Calculated properties

linear response in r²SCAN gives Zr3Zn (No. 223) (spin-orbit: if heavy) a λ of 0.67. r²SCAN gives Pt2GeP2S(010) (No. 7) an ionization potential (IP) of 5.39 eV. r²SCAN predicts that Pb3As4O9(21-31) (No. 160) has a surface energy of 0.39 J m-2. r²SCAN+U gives MgVSiO4 (No. 62) a net spin moment of 0.00 μB per atom. r²SCAN+rVV10 gives LiBeP (No. 186) a shear modulus of 67 GPa and a Young's modulus E of 158 GPa. HSE predicts that LaBiTe3 (No. 160) has a calculated smallest valence-to-conduction band separation at the same k-point of 1.28 eV. r²SCAN+rVV10 predicts that Th2As3S (Pmma) has a spectral width of the hyperbolic region of 1.25 eV, a metric chroma (C*) of 8, a lightness L* of 66, an a* (redness/greenness) of 2, a CIE b* of -7 and a smallest principal value of ħω_p of 1.16 eV. r²SCAN predicts that Cr2N(110) (No. 14) has a surface energy of 1.86 J m-2. DD-r²SCANH with spin-orbit coupling predicts that Ti3Fe4SiTe2 (No. 156) has a calculated energy gap of 1.24 eV. r²SCAN's bands fitted to HSE06's (with spin-orbit coupling) predicts that cubic AlSb has a SOC-included HSE06 gap of the input bands of 1.56 eV. r²SCAN gives Na2PdAu3 (R-3m) an average volume per atom of 19.6 Å3/atom. r²SCAN predicts that Pb5Bi4Sn2Te13 (No. 2) has a bulk elastic modulus of 28 GPa. r²SCAN predicts that Ta3MoTc3 (No. 65) has a heat of formation of -0.47 eV atom⁻¹. GGA-PBEsol gives WCoPt (No. 44) a net spin moment of 0.00 μB per atom. r²SCAN predicts that TaBO4 (I41/amd) has a bulk elastic modulus of 299 GPa. r²SCAN+rVV10 gives NaMgP7 (No. 198) a heat of formation of -0.27 eV atom⁻¹.